Q: What does DFT-HSE06 give for the (100) surface of CoCuAl (space group P21/m) (3.8 Å film)?
A: The E_vac − EF is 4.36 eV.